a-Si3N4 with an areal density of 4.3 per nm² for NH2 and 4.3 per nm² for NH, reaction RuO4 → RuO4* (in which the surface's Si-N bond parts) at a full inhibitor layer of 2,2,6,6-tetramethyl-3,5-heptanedione (enol) (bound by Hthd + NH2* → C11H19O2* + NH3; 1.7 per nm²), less one molecule per cell,, 1.16 nm² cell, gas at 10 Pa | transition-state theory on rev-vdW-DF2//r2SCAN+rVV10 (remark: not checked against measurements; from a constrained structure, not a true saddle; its edge-sharing tetrahedra may be unusually reactive; one patch of a glass that a learned potential made; the reference layer relaxed to a lower form; the slab has a lower form; with estimated vibrations) | log10 of the rate constant of the reaction from the adsorbed state in s⁻¹ (250 °C) -29.4
reaction O2* → 2 O* on Si-terminated MnP-type RhSi(011) (axes b < a < c) | harmonic transition-state theory on r2SCAN+rVV10//rev-vdW-DF2 (remark: the same calculation in rev-vdW-DF2 missed its lab check on barriers; it probably has a faster way to split) | log10 of the forward rate constant in s⁻¹ (200 °C) 12.8 | log10 of the forward rate constant in s⁻¹ (300 °C) 12.8 | log10 of the forward rate constant in s⁻¹ (400 °C) 12.8 | log10 of the backward rate constant in s⁻¹ (300 °C, per site at unit coverages) -9.4 | log10 of the reaction probability per collision from the gas (300 °C) 0.0
AlN, O substitutional on N (O_N), charge 0, spin 1/2, about Cs symmetry, nucleus: Al with 4 N at 1.87 to 1.91 Å, 3.11 Å from the atom with the most spin, mean of 2 alike | HSE06 (remark: this charge is never the stable one; the isotropic part lacks core polarization) | principal ²⁷Al hyperfine value (smallest in size) 28.3 MHz | principal ²⁷Al hyperfine value (middle in size) 28.6 MHz | principal ²⁷Al hyperfine value (largest in size) 32.4 MHz
tetragonal-phase (P4mm) PbTiO3(001) with SrO-terminated SrRuO3(001) top and bottom contacts shorted together, 17 cation planes thick, ending in TiO2, at -1% biaxial strain, cubic perovskite SrRuO3 strained to fit the film, abrupt single-domain model, planes counted from the interface that the polarization points away from | r2SCAN+rVV10 (remark: not checked against measurements) | out-of-plane polar cation-anion offset in cation plane 7 0.21 Å | out-of-plane polar cation-anion offset in cation plane 8 0.23 Å | out-of-plane polar cation-anion offset in cation plane 9 0.21 Å | out-of-plane polar cation-anion offset in cation plane 10 0.23 Å | out-of-plane polar cation-anion offset in cation plane 11 0.21 Å | out-of-plane polar cation-anion offset in cation plane 12 0.23 Å
dissociation of adsorbed AlHF2 into adsorbed AlHF and F on the Al/Ir-terminated IrAl(110) surface | harmonic transition-state theory on RPBE//rev-vdW-DF2 (remark: a bond is so stretched that an adsorbate may be little more than its pieces; the saddle has no imaginary mode on a rigid slab) | log10 of the forward rate constant in s⁻¹ (200 °C) 0.2 | log10 of the forward rate constant in s⁻¹ (300 °C) 2.5 | log10 of the forward rate constant in s⁻¹ (400 °C) 4.0 | log10 of the backward rate constant in s⁻¹ (300 °C, per site at unit coverages) 9.2
Al5Y3O12 garnet, W substitutional on Y (W_Y) | r2SCAN | distance from the W atom to its nearest neighbour, O (charge +3) 2.04 Å | displacement of the W atom from the lattice site (charge +3) 0.01 Å | distance from the W atom to its nearest neighbour, O (charge 0) 2.24 Å | displacement of the W atom from the lattice site (charge 0) 0.00 Å | distance from the W atom to its nearest neighbour, O (charge -1) 2.26 Å | displacement of the W atom from the lattice site (charge -1) 0.18 Å
one Zn atom filling a monovacancy 4.6 Å beneath the Ru(10-10) surface | BEEF-vdW on rescaled rev-vdW-DF2 geometries (remark: the same calculation in rev-vdW-DF2 missed its lab check on pure metals) | substitution energy (Zn taken from solid Zn, Ru returned to solid Ru) 0.44 eV
clean Cu(111), reaction [C5H4N]* + HfCl4 → Cl* + [C5H4N]HfCl3* at a full inhibitor layer of pyridine (bound by pyridine → C5H4N* + ½ H2; 4.7 per nm²), less one molecule per cell,, 1.48 nm² cell | optB88-vdW//r2SCAN+rVV10 (remark: not checked against measurements) | reaction energy (from the separated reactants to the adsorbed products) 0.06 eV
amorphous SiO2 with an areal OH density of 4.1 groups/nm², reaction O-H* + SiH3(NEt2) → O-SiH3* + HNEt2 (first ligand exchange), 1.45 nm² cell | RPBE//r2SCAN+rVV10 (remark: r2SCAN+rVV10 missed its lab check on barriers; one patch of a glass that a learned potential made) | activation barrier (from an intermediate) 0.58 eV | transition-state energy (relative to the separated reactants) 0.61 eV | reverse barrier (from the adsorbed products) 0.69 eV | overall barrier (largest rise from any state to a later one, desorption included) 0.61 eV
the gas-phase oxidative addition IrCl(CO)2 + HCl → IrHCl2(CO)2 | PW6B95-D3(BJ)//ωB97X-D3(BJ) (remark: the same calculation in ωB97M-V missed its lab check on activation energies) | activation enthalpy at 298 K (from separated reactants, singlet path) -25.5 kJ/mol
O vacancy decorated with 2 H atoms near the amorphous Al2O3/amorphous InGaZnO4 interface, 2.4 Å into the amorphous InGaZnO4 from interface 1 | r2SCAN (remark: one site in one model; shallow levels aren't counted; the passivant doesn't stay bonded at the defect; a nearby site is lower; a lower state of another sort isn't counted; includes a wider rearrangement of the stack) | stable charge with the Fermi level at the VBM of amorphous InGaZnO4 4 e | stable charge with the Fermi level at the CBM of amorphous InGaZnO4 2 e
bare monoclinic HfO2(001) substrate, ordered monolayer of the carboxylic acid C13H26O2 (R-COOH → RCOO* + H*, R = dodecyl, H* on a surface anion), 3.79 molecules per nm², 1 per cell | BEEF-vdW on rev-vdW-DF2 geometries (remark: not checked against measurements; includes a rearrangement of the surface) | reaction energy per molecule (from the uncoated surface and the gas, negative if favourable) -2.50 eV
w-GaN:Gd with Gd at 8.33% of cation sites, (0001) film at -3% biaxial strain, one quasi-random Ga44Gd4N48 cell, lowest unconstrained path found for polarization reversal in 48 formula units | HSE06 on r2SCAN+rVV10 geometries (remark: 4f levels left out) | theoretical band gap (at the transition state) 3.2 eV
HfF4 (100) surface, reaction Hf* + 4 F* + 2 CH3OH(g) → Hf vacancy + HfF2(OCH3)2(g) + 2 HF(g) at a top Hf atom (originally bonded to 6 F), 1.52 nm² cell | HSE06-D3(BJ)//r2SCAN+rVV10 (remark: r2SCAN+rVV10 missed its lab check on which materials etch) | overall reaction energy per atom removed 3.94 eV
Sn(C14H22N2) crystal, molecular crystal, space group Cmcm, 2 formula units per primitive cell | rev-vdW-DF2 (remark: this method missed its lab check on differences between like compounds) | change in zero-point energy on sublimation -0.8 kJ/mol
system of two uncharged Pd atoms in free space, lowest electronic state found, head-on collision, by centre-of-mass energy | scalar-relativistic ωB97M-V (remark: not checked against measurements) | distance of closest approach (at 1000 eV) 0.699 Å | distance of closest approach (at 3000 eV) 0.502 Å
a-Al2O3 slab with 7.2 surface OH per nm², reaction O-H* + MoOF4 → O-MoOF3* + HF at a full inhibitor layer of acetylacetone (enol) (bound by Hacac + OH* → C5H7O2* + H2O; 3.6 per nm²), less one molecule per cell,, 1.11 nm² cell | HSE06-D3(BJ)//r2SCAN+rVV10 (remark: not checked against measurements; one patch of a glass that a learned potential made; the slab has a lower form) | reaction energy (from the separated reactants to the adsorbed products) -1.39 eV | reaction energy (from the separated reactants to the separated products) -1.06 eV
the reaction MoNI3* → MoI3* + N* on Mo/N-terminated β-Mo2N(001) | RPBE//rev-vdW-DF2 (remark: the program warned about an electronic state; the barrier may be far too high, as the path may not begin at the reactant's lowest pose; only an estimate, as no saddle converged) | activation barrier from the adsorbed reactant 1.12 eV
an O vacancy in amorphous In-Ga-Zn oxide (In:Ga:Zn = 5:1:6), 27 sampled sites that can trap electrons, Fermi level at the conduction band minimum | HISS (remark: a learned potential made the glass; not checked against measurements) | share of sites whose stable charge is 0 63 % | share of sites whose stable charge is +2 37 %
amorphous Zn2SiO4 network, reaction Zn-O + H2O → Zn-OH + H-O of one molecule with one Zn-O bond, at one 1.9 Å bond picked as typical, with the attacked Zn bonded to 4 O, and the leaving O to 1 Si and 2 Zn at angles of 113° and 119° to the bond | transition-state theory on r2SCAN+rVV10 (remark: not checked against measurements; a learned potential made the glass; other bonds change too; the search is unsure in glasses with a metal; includes the molecule's move from another atom, where it may react more easily; rough, as the saddle's unstable mode wasn't resolved; the attacked bond doesn't fully break; a higher saddle may lie on the way; no tunnelling or back reaction) | log10 of the rate constant in s⁻¹ (once the molecule is beside the bond, 400 °C) 4.0 | log10 of the rate constant in s⁻¹ (once the molecule is beside the bond, 900 °C) 8.0
gas-phase dissociative electron attachment e⁻ + AlCl2(StBu) → AlCl(StBu)⁻ + Cl | ωB97M-V//ωB97X-D3(BJ) (remark: not checked against measurements) | thermochemical threshold energy at 0 K 2.93 eV
thermal ALD of Mo on the Mo(110) surface from alternating pulses of MoO2F2 and 1,3-cyclohexadiene (CHD), doses: 10 Pa for 2 s then 100 Pa for 10 s, with 5 s purges, chd: 1,3-cyclohexadiene | a mean-field microkinetic model on rev-vdW-DF2 (worse than guessing on published processes) (remark: this model missed its lab check; saturation is unsure, as dense layers rebuild the surface; no growth of Mo, with solid MoO2 favoured; that may be false, as this functional puts deposition too far uphill) | net Mo growth per cycle (300 °C) 0.00 atoms/nm² | net Mo growth per cycle (400 °C) 0.00 atoms/nm²
diffusion of the Al vacancy along the Σ3 (112)[1-10] symmetric tilt grain boundary in CsCl-type RuAl | PBEsol (remark: not checked against measurements; not relaxed in its magnetic state) | segregation energy from the same defect in bulk RuAl (negative if bound) -1.21 eV
polar orthorhombic (Pca21) HfO2 with Y on 12.5% of the cation sites and Ta on 12.5% of the cation sites, stress-free, one quasi-random Hf24Y4Ta4O64 cell, single domain, axis 1 the long one and 3 along the polarization as counted from fluorite | HSE06 (remark: not checked against measurements) | piezoelectric constant e33 -1.46 C/m² | piezoelectric constant e31 -2.26 C/m² | piezoelectric constant e32 -1.54 C/m² | piezoelectric constant e15 -0.37 C/m² | piezoelectric constant e24 0.58 C/m²
Si-terminated bare CoSi2(111) surface (outermost trilayer Si-Co-Si), C atom (bonded to H and 2 C, and to Si and Co of the surface) of intact adsorbed MgCp2, coverage 0.91 per nm² | PBEsol ΔSCF on r2SCAN+rVV10 geometries (remark: its lab check passed, but had no case like this; partly dissociated, with a bond stretched by over 18%) | core-level C 1s binding energy (from the Fermi level, calibrated to one measured line) 284.68 eV
O-vacancy defect in an a-Ga-Zn-O film composition of Ga:Zn = 1:1 (atomic), 162-atom sample no. 5 | HSE06 (relaxed in HSE06) (remark: a learned potential made the glass; not checked against measurements; the RPA puts such levels lower in energy; corrected for the glass's own relaxation) | transition level below conduction band (+2/0, between each charge's most stable site) 0.21 eV
non-crystalline In–Ga–Zn oxide with [In]:[Ga]:[Zn] = 1:1:2, O atom (bonded to 1 Ga and 2 Zn; 3.70 Å from the defect) at an O vacancy (charge 0; the missing O was bonded to 1 In, 1 Ga and 2 Zn; nearest metals In at 1.5 Å, Zn at 2.2 Å, Zn at 2.3 Å, Ga at 2.7 Å and Zn at 3.5 Å) | r2SCAN (remark: such values missed their lab check; a learned potential made the glass) | quadrupole coupling C_Q of ¹⁷O 4.39 MHz | field-gradient asymmetry η 0.72
pre-reactive complex for the oxidative addition reaction RhCl(CO) + SiH2Cl2 → RhH(SiHCl2)Cl(CO) in the gas phase, triplet | ωB97M-V//ωB97X-D3(BJ) (remark: not checked against measurements) | enthalpy at 298 K relative to the separated reactants -43.7 kJ/mol
PH3 on CsCl-type RuSi(110) terminated by both Ru and Si | detailed balance with unit sticking on RPBE//rev-vdW-DF2 (remark: the same calculation in rev-vdW-DF2 missed its lab check on binding energies; some starts fell apart, so it may be short-lived) | log10 of the desorption rate constant in s⁻¹ (200 °C) 6.9 | log10 of the desorption rate constant in s⁻¹ (300 °C) 8.3 | log10 of the desorption rate constant in s⁻¹ (400 °C) 9.3
gaseous MoF4(NH2), name: amidotetrafluoromolybdenum | ωB97X-D3(BJ) | highest Hirshfeld spin population on one F atom 0.08 | Hirshfeld spin population on the amido ligand 0.03
gas-phase reaction Ta(NEt)(NEt2)3 → Ta(NEt)(NEt2)2 + NEt2 | a collision-limit estimate on ωB97M(2)//PBE0-D3(BJ) (remark: not checked against measurements) | log10 of an upper bound on the high-pressure rate constant in s⁻¹ (200 °C) -22.0 | log10 of an upper bound on the high-pressure rate constant in s⁻¹ (300 °C) -14.5 | log10 of an upper bound on the high-pressure rate constant in s⁻¹ (400 °C) -9.2
reaction AlH3Br(a) → AlH2Br(a) + H(a) on Al-terminated γ-TiAl(110) | harmonic transition-state theory on r2SCAN+rVV10//rev-vdW-DF2 (remark: the same calculation in rev-vdW-DF2 missed its lab check on barriers; a bond is so stretched that an adsorbate may be little more than its pieces; the slab's lower magnetic state isn't used) | log10 of the forward rate constant in s⁻¹ (200 °C) 12.2 | log10 of the forward rate constant in s⁻¹ (300 °C) 12.4 | log10 of the forward rate constant in s⁻¹ (400 °C) 12.5 | log10 of the backward rate constant in s⁻¹ (300 °C, per site at unit coverages) 9.8